First-principles data

According to r²SCAN+rVV10, Ga2SnTe [I-42d] (remark: without LO-TO splitting) has a highest-frequency Γ mode without LO–TO splitting of 246 cm-1. At the r2SCAN meta-GGA level, LiSiB6 [Cmce] (remark: without LO-TO splitting) shows a highest-frequency Γ mode without LO–TO splitting of 991 cm-1. At the r2SCAN meta-GGA level, Ag(AsF6)F [Pnma] (remark: has imaginary modes; without LO-TO splitting) shows a highest-frequency Γ mode without LO–TO splitting of 742 cm-1. According to r2SCAN meta-GGA, BaLa2GeN4 [Cmcm] (remark: has imaginary modes; without LO-TO splitting) has a highest-frequency Γ mode without LO–TO splitting of 744 cm-1. According to r²SCAN+rVV10, CsGdZnSe₃ (cesium gadolinium zinc selenide) [Cmcm] (remark: without LO-TO splitting) has a highest-frequency Γ mode without LO–TO splitting of 233 cm-1. At the r²SCAN+U level, Mn₂Ca₃Si₄O₁₄ [C2/c] (remark: without LO-TO splitting) shows a highest-frequency Γ mode without LO–TO splitting of 1056 cm-1. At the r2SCAN meta-GGA level, Li₂SeO₄·H₂O [P2₁] (remark: without LO-TO splitting) shows a highest-frequency Γ mode without LO–TO splitting of 3653 cm-1. According to r2SCAN meta-GGA, Ca₃Gd₄O₉ (calcium gadolinium oxide) [R3] (remark: without LO-TO splitting) has a highest-frequency Γ mode without LO–TO splitting of 642 cm-1.